We ran PET-OMAD-S+D3(BJ) (machine-learned potential) on monoclinic ordered Sc0.75In0.25N (C2/m) and found that its formation enthalpy is -1.64 eV/atom.
When orthorhombic Ba2PdH6 (Cmce) is calculated with PET-MAD-S 1.6 (machine-learned potential), the formation enthalpy is -0.56 eV/atom.
We ran GGA-PBE on tetragonal BaGeO2S (P4/mmm) (fixed BaTiO2S cell) (remark: doubtful) and found that its electronic DOS in a window of about ±0.2 eV centered on the Fermi energy is 0.241 states/eV per atom.
We ran GGA-PBE on orthorhombic Ga2AlP3 (C222) (+1.5% (010) biaxial strain) and found that its longest Al bond length in the first coordination shell is 2.393 angstrom and its (010) out-of-plane strain is -1.330 %.